Calculations on MoFeAl₆ in C2/m (ε_biax = -2.4% in the (100) plane) with PBEsol yield a longest Mo bond length in the first coordination shell of 2.820 Å and a strain along the (100) plane normal of 1.524 %. Calculations on W₂MoO₉ in Cmmm (ε_biax = -0.8% in the (001) plane) with PBEsol yield a longest Mo bond length in the first coordination shell of 1.903 Å and a strain along the (001) plane normal of 0.095 %. Calculations on Nb₂Mo₅ in Fmmm with PBEsol yield a longest Mo bond length in the first coordination shell of 3.204 Å. With rev-vdW-DF2, we obtain for WMoTe4 in C2/m (+0.8% uniaxial strain along [001]) a longest Mo bond length in the first coordination shell of 2.741 Å and a mean ε_trans of -0.167 %.